1. Ac2SiBr2 (space group P-3m1): rVV10 me* 0.30 m_e
2. V2MgCl6 (space group C2/m, No. 12): HSE06+D3(BJ) (remark: not the ground state; doubtful) me* 1.09 m_e